Calculated properties

Formula  Symmetry  System  Functional  Remark  Result  measured
orthorhombic yttrium tungstate  -  fluorine-for-oxygen substitution, site 8d at 0.24 0.18 0.48  r2SCAN with HSE06 band edges  -  unpaired electrons (charge +1) 0.00; unpaired electrons (charge 0) 1; unpaired electrons (charge -1) 0.00  -
orthorhombic NiCa₃  Cmcm, No. 63  -  r2SCAN+rVV10  -  energy of formation 0.01 eV/atom  -
m-hafnium oxide  -  vacancy–hydrogen complex (Va(O)–Hᵢ)  HSE06 hybrid DFT  -  net spin moment (charge +3) 0 μB; net spin moment (charge -1) 0 μB; net spin moment (charge -2) 1 μB  -
CuAu-type copper indium sulfide  -  (001)-oriented surface, top layer a half layer of Cu, then S, from the bulk band edges  r2SCAN meta-GGA  -  ionization energy 4.94 eV  CuInS2 (I-42d): ionisation energy 5.05 eV
calcium ferrite-type strontium scandate  -  -  r2SCAN meta-GGA  -  volume 12.5 Å³/atom  -
orthorhombic PdCa₂O₄  Pbam, No. 55  yttrium-for-calcium substitution  HSE06 hybrid DFT  further charges may be stable  transition level above valence band (+1/0) 1.69 eV; transition level below conduction band (+1/0) 0.75 eV  -
Mo0.5Rh0.5O2  P42/mnm  random alloy  r2SCAN+U  -  mixing energy -25.0 meV/atom; interaction parameter -0.300 eV per shared site; net spin moment 0.26 μB/atom; density 6.66 g/cm³; volume above Vegard's law -0.5 %  -
orthorhombic tin(II) oxide carbodiimide  Pccn, No. 56  vacant tin site  HSE06 hybrid DFT  -  transition level above valence band (0/-1) 0.01 eV; transition level below conduction band (0/-1) 1.98 eV; transition level above valence band (-1/-2) 0.05 eV; transition level below conduction band (-1/-2) 1.95 eV  -
monoclinic ZrO2  P21/c  Ga on Zr's site next to Sr on Zr's site  PBE0  the host may rearrange around Ga_Zr–Sr_Zr(-1); the host may rearrange around Sr_Zr(0)  binding energy (positive if they attract) (Ga_Zr(-1) + Sr_Zr(0) → Ga_Zr–Sr_Zr(-1)) 1.45 eV  -
monoclinic hafnium titanate  P2/c, No. 13  oxygen interstitial, in the growth that favours it most  r2SCAN with HSE06 band edges  further charges may be stable  formation energy with Fermi level at valence band top (charge +2) 1.21 eV; formation energy with Fermi level at valence band top (charge +1) 2.13 eV; formation energy with Fermi level at valence band top (charge 0) 3.01 eV; formation energy with Fermi level at valence band top (charge -1) 5.59 eV; formation energy with Fermi level at valence band top (charge -2) 7.37 eV  -
rhombohedral gadolinium oxyfluoride  -  (101̄1)-oriented surface, top layer F, then Gd, from the bulk band edges  r2SCAN meta-GGA  -  electron affinity 2.45 eV  -
monoclinic diselenium pentoxide  P2₁/c, No. 14  (001)-oriented surface, top layer O, then O and Se  r2SCAN+rVV10  -  surface energy 0.21 J/m2  -
SrCuSF  P4/nmm  (101) surface, ending in Sr over CuF, from the bulk band edges  r2SCAN meta-GGA  -  electron affinity 0.38 eV  -
Ca2TiSiO6  Fm-3m  -  r2SCAN meta-GGA  -  energy of formation -3.28 eV/atom  -
trigonal NiZnSrF₆  P3̄1c, No. 163  (101̄1)-oriented surface, top layer F (out of SrF₂), then Zn, F, F, F and Ni, from the bulk band edges  r2SCAN+U  -  ionization energy 7.85 eV  -
orthorhombic ScCuBaS₃  Cmcm, No. 63  electron self-trapping  r2SCAN meta-GGA  no self-trapped carrier was found  trapping energy 0.00 eV  -